Calculated properties

PdNi4 [C2/m], (100) surface, 7.2 Å film by EAM (force field) -> surface energy per unit area 1.8 J m⁻²
ordered Sc$_{0.5}$In$_{0.5}$N(11$\bar{2}$0) surface [R$\bar{3}$m, No. 166], d$_{slab}$ = 14.8 Å by r2SCAN+D3(BJ) -> surface energy per unit area 2.6 J m⁻²
In2Ga2AlAs5 [Cm], (010) surface, 6.1 Å film by DFT (LDA) -> surface energy per unit area 0.8 J m⁻²
AuCuAl$_{4}$(110) surface [Cmme, No. 67], d$_{slab}$ = 6.6 Å by PET-OMat-S (machine-learned potential) -> surface energy per unit area 0.8 J m⁻²
Ni2CuSn [Ama2], (100) surface, 8.5 Å film by DFT-PBEsol -> surface energy per unit area 1.4 J m⁻²
WGeSi(100) surface [C2/m, No. 12], d$_{slab}$ = 4.1 Å by revPBE (remark: doubtful: it includes the strain energy of another functional's geometry) -> surface energy per unit area 1.6 J m⁻²
ordered Sc$_{0.8}$Al$_{0.2}$N(100) surface [C2/m, No. 12], d$_{slab}$ = 18.0 Å by DFT-r2SCAN -> surface energy per unit area 3.7 J m⁻²
rutile SnO$_{2}$(100) surface, d$_{slab}$ = 9.5 Å by DFT-PBEsol -> surface energy per unit area 1.3 J m⁻²